Simulation summary

| Compound | Space group | Functional | Remark | Result |
|---|---|---|---|---|
| tetragonal SrPd$_4$Al$_8$ | I4/mmm | r2SCAN+rVV10 | - | crystallographic density D$_x$ 5.69 g cm⁻³; decomposition energy ΔE$_d$ (compound minus competing phases) 26 meV atom⁻¹; crystal binding energy relative to isolated atoms 4.49 eV per atom; N(E$_F$) 0.25 per eV per atom |
| orthorhombic BaIn | Cmcm | anisotropic Eliashberg theory in r2SCAN | - | anisotropic Migdal–Eliashberg critical temperature T$_c$ (r²SCAN, SOC-corrected where applicable) 0.0 K |
| NbW | Cmmm | r2SCAN, for the best-conducting or the mean polarisation | above a zero of ε1 at 3.78 eV that is too damped to count | ħω_p of the lowest plasmon (most conductive polarisation or polarisation average) 10.61 eV |
| tetragonal CuHg$_2$BSe$_4$ | I$\bar{4}$ | HSE06 | - | computed minimum direct band gap 0.76 eV; computed E$_g$^SOC 0.67 eV; crystallographic density D$_x$ 7.30 g cm⁻³; decomposition energy ΔE$_d$ (compound minus competing phases) 25 meV atom⁻¹ |